First-principles data

Compound & Symmetry & Functional & Remark & Energy of formation [eV/atom] \\
\hline
Zr3NbN4 & Imma & optB88-vdW & doubtful: it includes the strain energy of another functional's geometry & -1.81 \\
Al$_2$BiLaO$_6$ & P4/mmm, No. 123 & DFT-PBE & - & -2.67 \\
lanthanum nickel carbide (LaNiC$_2$) & Amm2, No. 38 & DFT-PBE & - & -0.28 \\
AlCoFeMn & F$\bar{4}$3m, No. 216 & DFT-PBE & doubtful: it includes the strain energy of another functional's geometry & -0.23 \\
HfZrN2 & C2/m & PET-OMAD-S (machine-learned potential) & - & -1.96 \\
neodymium cobalt oxide Nd$_2$CoO$_4$ & No. 139 & DFT-PBE & - & -2.56 \\
Ti$_4$CaSe$_8$ & R$\bar{3}$m, No. 166 & MACE-MPA-0 (machine-learned potential) & - & -1.29 \\
TiHfSr$_2$O$_6$ & Amm2, No. 38 & DFT-PBEsol & - & -3.37 \\